DFT results

* bare Ru(0001) slab, surface Ru atom (bonded to 9 Ru, and to 2 C and Hf of the adsorbate; 0.1 Å above the adsorbate-free surface's top heavy atom) beside intact adsorbed HfCp2Me2, coverage 0.99 × 10¹⁴ cm⁻²: PBEsol ΔSCF on r²SCAN+rVV10 geometries (remark: its lab check passed, but had no case like this; partly dissociated, with a bond stretched by over 18%) BE(Ru 3d5/2) relative to the Fermi edge with single-line experimental calibration 279.77 eV, Ru 3d5/2 relative binding energy (substrate line set to zero) -0.22 eV